DFT results

Ba2Sn in Fm-3m by DFT-HSE06 → calculated VBM–CBM gap 0.53 eV
RbAg2As in I41/amd by DFT-r2SCAN → atomic volume 33.0 Å^3/atom
triclinic F7 Hg1 Sn1 in P1, No. 1 by optB86b-vdW (remark: the magnetic order is undecided) → net spin moment 0.11 Bohr magnetons per atom
cubic Na3 O4 V1 in P-43n, No. 218 by DFT-PBE → enthalpy of formation -2.11 eV atom⁻¹; vs measured: Na3 O4 V1 (cubic): formation enthalpy = -1841.4 kJ/mol, or -2.3856 eV/atom (298 K)
cubic Al1 Co2 W1 in Fm-3m, No. 225 by DFT-r2SCAN → energy advantage of parallel spin alignment over the best alternative arrangement 101 meV per magnetic atom
tetragonal Mn2 P2 Th1 in I4/mmm, No. 139 by DFT-r2SCAN → atomic volume 17.1 Å^3/atom
trigonal S6 Sn2 Te1 in P-31m, No. 162 by DFT-PBE → atomic volume 28.4 Å^3/atom
orthorhombic Cu1 Nb1 O5 Pb2 in Cmm2, No. 35 by DFT-r2SCAN → enthalpy of formation -1.74 eV atom⁻¹
monoclinic I2 Pb1 in P2_1/c, No. 14 by DFT-PBE → enthalpy of formation -0.62 eV atom⁻¹; vs measured: I2 Pb1 (P-3m1): formation enthalpy = -175.48 kJ/mol, or -0.60624 eV/atom (298 K)
rhombohedral Cr1 H2 K1 N2 in R-3m, No. 166 by DFT-r2SCAN → site magnetic moment (max.) 2.58 Bohr magnetons, saturation magnetization 0.00 T, energy advantage of parallel spin alignment over the best alternative arrangement -2 meV per magnetic atom
KIr2In9 in P6/mmm by DFT-r2SCAN → enthalpy of formation -0.31 eV atom⁻¹
triclinic Na4 O4 Si1 in P-1, No. 2 by an optimally tuned hybrid → calculated VBM–CBM gap 7.12 eV
TbPd2Zn in Fm-3m by DFT-PBE → B_0 101 GPa
monoclinic I5 Sb1 Sr2 Te1 in C2/m, No. 12 by r2SCAN+rVV10 → net spin moment 0.00 Bohr magnetons per atom
orthorhombic Ca1 Li1 P1 in Pnma, No. 62 by DFT-HSE06 → atomic volume 19.0 Å^3/atom
monoclinic H7 Ir1 K1 Tl1 in Cm, No. 8 by DFT-r2SCAN → enthalpy of formation -0.20 eV atom⁻¹
BaTiWO6 in P321 by DFT-r2SCAN → calculated smallest direct gap 3.97 eV
orthorhombic B12 Cu4 S7 in I2_12_12_1, No. 24 by r2SCANh → net spin moment 0.00 Bohr magnetons per atom
orthorhombic As1 S1 Tb1 in Pnma, No. 62 by DFT-r2SCAN → atomic volume 20.9 Å^3/atom
orthorhombic O1 S1 Si1 in Cmc2_1, No. 36 by DFT-HSE06 → calculated VBM–CBM gap 4.91 eV
Si2O3(SO4) in P41212 by DD-RSH-CAM → calculated VBM–CBM gap 11.15 eV
triclinic Mn1 O3 V1 in P-1, No. 2 by DFT-r2SCAN → atomic volume 10.4 Å^3/atom
monoclinic Ba2 Cu1 O4 Pd1 in P2_1/m, No. 11 by r2SCAN+rVV10 → enthalpy of formation -1.85 eV atom⁻¹
BaMn2O5 in R-3m by r2SCAN+U → theoretical density 5.34 g cm⁻³, E_compound − E_competing phases 14 meV per atom